Computed values

Within r2SCAN, AuPtPd6 (C2/m) is found to have a per-atom electron population of the occupied Pd(4d) states of 9.3, an EF-referenced center of mass of the occupied Pd 4d partial DOS of -2.50 eV, a per-atom electron population of the occupied Pt(5d) states of 8.9, an EF-referenced center of mass of the occupied Pt 5d partial DOS of -2.96 eV, a per-atom electron population of the occupied Au(5d) states of 9.7 and an EF-referenced center of mass of the occupied Au 5d partial DOS of -4.05 eV.

Within r2SCAN+U, RhNiNa2O4 (P2/m) is found to have a per-atom electron population of the occupied Ni(3d) states of 8.2, an EF-referenced center of mass of the occupied Ni 3d partial DOS of -3.35 eV, a per-atom electron population of the occupied Rh(4d) states of 7.1, an EF-referenced center of mass of the occupied Rh 4d partial DOS of -3.08 eV, a per-atom electron population of the occupied O(2p) states of 5.1 and an EF-referenced center of mass of the occupied O 2p partial DOS of -3.73 eV.

Within r2SCAN+rVV10, GaMnLa3Se7 (P6_3) is found to have a per-atom electron population of the occupied La(5d) states of 1.8, a per-atom electron population of the occupied La(4f) states of 0.2, an occupied La 4f band center relative to the valence band maximum of -1.51 eV, a per-atom electron population of the occupied Mn(3d) states of 5.3, an occupied Mn 3d band center relative to the valence band maximum of -2.80 eV and a per-atom electron population of the occupied Ga(4s) states of 1.0.

Within r2SCAN+rVV10, CsTlGeSe2S (P-1) is found to have a per-atom electron population of the occupied Cs(5p) states of 6.0, an occupied Cs 5p band center relative to the valence band maximum of -7.85 eV, a per-atom electron population of the occupied Tl(6s) states of 1.9, an occupied Tl 6s band center relative to the valence band maximum of -4.03 eV, a per-atom electron population of the occupied Tl(6p) states of 1.0 and a per-atom electron population of the occupied Ge(4s) states of 1.2.

Ag3In(AsO4)2 (C2/m) was studied in r2SCAN, where its per-atom electron population of the occupied As(4s) states equals 0.5, its occupied As 4s band center relative to the valence band maximum equals -9.54 eV, its per-atom electron population of the occupied As(4p) states equals 1.2, its occupied As 4p band center relative to the valence band maximum equals -5.86 eV, its per-atom electron population of the occupied O(2p) states equals 5.0 and its occupied O 2p band center relative to the valence band maximum equals -3.67 eV.

Within r2SCAN, La4Ni2Au5 (P2/m) is found to have a per-atom electron population of the occupied La(5d) states of 2.2, an EF-referenced center of mass of the occupied La 5d partial DOS of -2.70 eV, a per-atom electron population of the occupied La(4f) states of 0.2, an EF-referenced center of mass of the occupied La 4f partial DOS of -2.35 eV, a per-atom electron population of the occupied Ni(3d) states of 8.9 and an EF-referenced center of mass of the occupied Ni 3d partial DOS of -1.69 eV.

Within r2SCAN, TiPd2Sb (P4/mmm) is found to have a per-atom electron population of the occupied Sb(5p) states of 3.5 and an EF-referenced center of mass of the occupied Sb 5p partial DOS of -4.28 eV.

Li4HfRuO6 (C2) was studied in r2SCAN, where its per-atom electron population of the occupied Hf(5d) states equals 1.8, its occupied Hf 5d band center relative to the valence band maximum equals -5.19 eV, its per-atom electron population of the occupied Ru(4d) states equals 5.9, its occupied Ru 4d band center relative to the valence band maximum equals -4.10 eV, its per-atom electron population of the occupied O(2p) states equals 5.1 and its occupied O 2p band center relative to the valence band maximum equals -4.16 eV.

Pd8Ga2Ge (Immm) was studied in r2SCAN, where its per-atom electron population of the occupied Ge(4s) states equals 1.4, its EF-referenced center of mass of the occupied Ge 4s partial DOS equals -9.22 eV, its per-atom electron population of the occupied Ge(4p) states equals 2.5 and its EF-referenced center of mass of the occupied Ge 4p partial DOS equals -4.43 eV.

Ir5FeMg2B2 (P4/mbm) was studied in r2SCAN, where its per-atom electron population of the occupied Fe(3d) states equals 6.4, its EF-referenced center of mass of the occupied Fe 3d partial DOS equals -3.81 eV, its per-atom electron population of the occupied Ir(5d) states equals 8.1, its EF-referenced center of mass of the occupied Ir 5d partial DOS equals -3.29 eV, its per-atom electron population of the occupied B(2p) states equals 2.7 and its EF-referenced center of mass of the occupied B 2p partial DOS equals -5.32 eV.

Bi4Pt2Pd (C2/m) was studied in r2SCAN+rVV10, where its per-atom electron population of the occupied Pd(4d) states equals 9.3, its EF-referenced center of mass of the occupied Pd 4d partial DOS equals -3.30 eV, its per-atom electron population of the occupied Pt(5d) states equals 9.0, its EF-referenced center of mass of the occupied Pt 5d partial DOS equals -3.49 eV, its per-atom electron population of the occupied Bi(6s) states equals 1.8 and its EF-referenced center of mass of the occupied Bi 6s partial DOS equals -11.09 eV.

Within r2SCAN, Zn2Co4Mn2C (I4/mmm) is found to have a per-atom electron population of the occupied C(2p) states of 3.6 and an EF-referenced center of mass of the occupied C 2p partial DOS of -5.50 eV.

FePt12Zn3 (P4/mmm) was studied in r2SCAN, where its per-atom electron population of the occupied Fe(3d) states equals 6.4, its EF-referenced center of mass of the occupied Fe 3d partial DOS equals -4.13 eV, its per-atom electron population of the occupied Pt(5d) states equals 9.0, its EF-referenced center of mass of the occupied Pt 5d partial DOS equals -3.44 eV, its per-atom electron population of the occupied Zn(3d) states equals 10 and its EF-referenced center of mass of the occupied Zn 3d partial DOS equals -7.14 eV.

Within r2SCAN, Sc2CoRh (P4/mmm) is found to have a per-atom electron population of the occupied Sc(3d) states of 1.9, an EF-referenced center of mass of the occupied Sc 3d partial DOS of -2.09 eV, a per-atom electron population of the occupied Co(3d) states of 7.9, an EF-referenced center of mass of the occupied Co 3d partial DOS of -1.78 eV, a per-atom electron population of the occupied Rh(4d) states of 8.4 and an EF-referenced center of mass of the occupied Rh 4d partial DOS of -2.70 eV.

MnCm6Si2S14 (P3) was studied in r2SCAN, where its per-atom electron population of the occupied Mn(3d) states equals 5.3, its occupied Mn 3d band center relative to the valence band maximum equals -2.59 eV, its Cm 6d PDOS per atom integrated over occupied states equals 1.8, its Cm 5f PDOS per atom integrated over occupied states equals 7.1, its center of gravity of occupied Cm 5f states relative to the valence band edge Ev equals -2.99 eV and its per-atom electron population of the occupied Si(3p) states equals 2.1.

Within r2SCAN+rVV10, MoW2Se4S2 (P3m1) is found to have a per-atom electron population of the occupied S(3p) states of 4.3 and an occupied S 3p band center relative to the valence band maximum of -4.29 eV.

Within r2SCAN, GaZnPd2Ca2 (Ibam) is found to have a per-atom electron population of the occupied Pd(4d) states of 9.5, an EF-referenced center of mass of the occupied Pd 4d partial DOS of -3.24 eV, a per-atom electron population of the occupied Zn(3d) states of 10, an EF-referenced center of mass of the occupied Zn 3d partial DOS of -7.40 eV, a per-atom electron population of the occupied Ga(4s) states of 1.4 and an EF-referenced center of mass of the occupied Ga 4s partial DOS of -6.31 eV.

Within r2SCAN, Sn2CuRh2 (Pmma) is found to have a per-atom electron population of the occupied Rh(4d) states of 8.5, an EF-referenced center of mass of the occupied Rh 4d partial DOS of -2.77 eV, a per-atom electron population of the occupied Cu(3d) states of 9.8, an EF-referenced center of mass of the occupied Cu 3d partial DOS of -2.92 eV, a per-atom electron population of the occupied Sn(5s) states of 1.4 and an EF-referenced center of mass of the occupied Sn 5s partial DOS of -8.14 eV.

Within r2SCAN, PtBi2SrO6 (R3) is found to have a per-atom electron population of the occupied O(2p) states of 5.0 and an occupied O 2p band center relative to the valence band maximum of -3.30 eV.

K2Rh2USe6 (C2/m) was studied in r2SCAN+rVV10, where its per-atom electron population of the occupied K(3p) states equals 6.0, its occupied K 3p band center relative to the valence band maximum equals -14.70 eV, its per-atom electron population of the occupied Rh(4d) states equals 7.9, its occupied Rh 4d band center relative to the valence band maximum equals -2.75 eV, its per-atom electron population of the occupied U(6d) states equals 2.4 and its per-atom electron population of the occupied U(5f) states equals 3.0.

V2CrIrN (P4/mmm) was studied in r2SCAN, where its per-atom electron population of the occupied V(3d) states equals 3.7, its EF-referenced center of mass of the occupied V 3d partial DOS equals -2.43 eV, its per-atom electron population of the occupied Cr(3d) states equals 4.9, its EF-referenced center of mass of the occupied Cr 3d partial DOS equals -2.50 eV, its per-atom electron population of the occupied Ir(5d) states equals 8.0 and its EF-referenced center of mass of the occupied Ir 5d partial DOS equals -3.15 eV.

InIrTi6 (Pm-3) was studied in r2SCAN, where its per-atom electron population of the occupied In(5p) states equals 2.8 and its EF-referenced center of mass of the occupied In 5p partial DOS equals -2.48 eV.

Sr2Pt8P (Amm2) was studied in r2SCAN, where its per-atom electron population of the occupied Pt(5d) states equals 9.0, its EF-referenced center of mass of the occupied Pt 5d partial DOS equals -3.19 eV, its per-atom electron population of the occupied P(3p) states equals 3.5 and its EF-referenced center of mass of the occupied P 3p partial DOS equals -5.56 eV.

Within r2SCAN+U+rVV10, N3H11VCl5 (Pnma) is found to have a per-atom electron population of the occupied V(3d) states of 3.2, an occupied V 3d band center relative to the valence band maximum of -1.61 eV, a per-atom electron population of the occupied N(2p) states of 4.2, an occupied N 2p band center relative to the valence band maximum of -7.63 eV, a per-atom electron population of the occupied H(1s) states of 0.5 and an occupied H 1s band center relative to the valence band maximum of -7.96 eV.

Within r2SCAN+U, Am2NpO6 (P-3m1) is found to have a per-atom electron population of the occupied Np(6d) states of 1.4, an EF-referenced center of mass of the occupied Np 6d partial DOS of -4.48 eV, a per-atom electron population of the occupied Np(5f) states of 3.7, an EF-referenced center of mass of the occupied Np 5f partial DOS of -1.29 eV, a per-atom electron population of the occupied Am(6d) states of 1.2 and an EF-referenced center of mass of the occupied Am 6d partial DOS of -4.29 eV.

WMnLaSrO6 (I-4) was studied in r2SCAN+U, where its per-atom electron population of the occupied La(5d) states equals 1.2, its occupied La 5d band center relative to the valence band maximum equals -4.96 eV, its per-atom electron population of the occupied La(4f) states equals 0.2, its occupied La 4f band center relative to the valence band maximum equals -3.89 eV, its per-atom electron population of the occupied Mn(3d) states equals 5.2 and its occupied Mn 3d band center relative to the valence band maximum equals -3.09 eV.

Within r2SCAN, IrAlPtO6 (P-31c) is found to have a per-atom electron population of the occupied Pt(5d) states of 7.6, an EF-referenced center of mass of the occupied Pt 5d partial DOS of -4.36 eV, a per-atom electron population of the occupied Al(3p) states of 0.6, an EF-referenced center of mass of the occupied Al 3p partial DOS of -5.89 eV, a per-atom electron population of the occupied Ir(5d) states of 6.5 and an EF-referenced center of mass of the occupied Ir 5d partial DOS of -4.30 eV.

Within r2SCAN, CuIr3Ca2Si4 (P-4m2) is found to have a per-atom electron population of the occupied Ir(5d) states of 8.3, an EF-referenced center of mass of the occupied Ir 5d partial DOS of -3.43 eV, a per-atom electron population of the occupied Cu(3d) states of 9.7, an EF-referenced center of mass of the occupied Cu 3d partial DOS of -3.77 eV, a per-atom electron population of the occupied Si(3p) states of 3.0 and an EF-referenced center of mass of the occupied Si 3p partial DOS of -4.06 eV.

PdNiBa2O5 (Cmc2_1) was studied in r2SCAN+U, where its per-atom electron population of the occupied O(2p) states equals 5.1 and its EF-referenced center of mass of the occupied O 2p partial DOS equals -2.92 eV.

AlPd6Sb2 (P-62m) was studied in r2SCAN, where its per-atom electron population of the occupied Sb(5p) states equals 3.3 and its EF-referenced center of mass of the occupied Sb 5p partial DOS equals -4.48 eV.

Within r2SCAN, L1₀-ordered AuAg is found to have a per-atom electron population of the occupied Ag(4d) states of 9.9, an EF-referenced center of mass of the occupied Ag 4d partial DOS of -4.66 eV, a per-atom electron population of the occupied Au(5d) states of 9.8 and an EF-referenced center of mass of the occupied Au 5d partial DOS of -4.37 eV.

VCu4Cl6F (Cm) was studied in r2SCAN+U, where its per-atom electron population of the occupied F(2p) states equals 5.7 and its EF-referenced center of mass of the occupied F 2p partial DOS equals -6.02 eV.